Calculated properties

Task: estimate the r2SCAN+rVV10 result for rutile-type CoF2(100) on tetragonal Ga2AsP(100) [zincblende (110)].
Answer: work of separation 0.911 J/m², shortest distance across 1.91 Å and interface dipole 0.464 eV

Task: estimate the r2SCAN+rVV10 with HSE06 band edges result for a face-centered cubic Pd(100) contact to monoclinic Rb2PaF7(11-1) (remark: this method failed a lab check: a barrier's change between two metals on one substrate).
Answer: electron barrier 0.562 eV and hole barrier 5.36 eV

Task: estimate the r2SCAN+rVV10 result for monoclinic HfSe3(101) on stannite-type Cu2CdGeTe4(103).
Answer: work of separation 0.312 J/m², shortest distance across 2.35 Å and interface dipole 0.189 eV

Task: estimate the r2SCAN+rVV10 with HSE06 band edges result for an orthorhombic CaNb2O4(010)/cubic SrCl2(111) stack.
Answer: valence offset (film less substrate) 6.62 eV and conduction offset (film less substrate) 2.06 eV

Q: What does r2SCAN+rVV10 give for face-centered cubic Al(110) on proustite Ag3AsS3(11-20) (remark: this method failed a lab check: work of separation)?
A: The work of separation is 1.24 J/m².

Task: estimate the HSE06+SOC result for the Al0.25Ga0.75As0.5P0.5/AlGaAs (31.25% Al) interface, coherently strained to (001)-oriented In0.1875Ga0.8125P.
Answer: electron barrier from the first layer into the second 0.0155 eV, hole barrier from the first layer into the second -0.290 eV, calculated first layer's gap 1.99 eV and calculated second layer's gap 1.72 eV

Q: What does r2SCAN+rVV10 give for Fm-3m Pt(111) on I4/mmm MoSi2(101)?
A: The work of separation is 4.51 J/m², the shortest distance across is 2.24 Å and the contact potential is 0.713 eV.

Q: What does r2SCAN+rVV10 give for P-3m1 SrMg2Sb2(0001) on P4mm PbTiO3(100)?
A: The work of separation is 1.33 J/m², the shortest distance across is 2.04 Å and the interface dipole is 0.394 eV.

Task: estimate the r2SCAN+rVV10 result for body-centered cubic Ta(110) on hexagonal PdTe(10-10).
Answer: work of separation 3.41 J/m², shortest distance across 2.65 Å and contact potential -0.0601 eV

Q: What does r2SCAN+rVV10 give for face-centered cubic Al(100) on tetragonal BaHfN2(001), lattice match 2 (remark: this method failed a lab check: work of separation)?
A: The work of separation is 0.613 J/m².

Task: estimate the r2SCAN+rVV10 result for cubic AcH2(111) on trigonal HfSe2(0001) (remark: this method failed a lab check: work of separation).
Answer: work of separation 1.25 J/m²

Task: estimate the r2SCAN+rVV10 with HSE06 band edges result for Im-3m Nb(110) on 4H SiC(10-10) (remark: this method failed a lab check: a barrier's change between two metals on one substrate).
Answer: electron barrier 1.63 eV and hole barrier 1.51 eV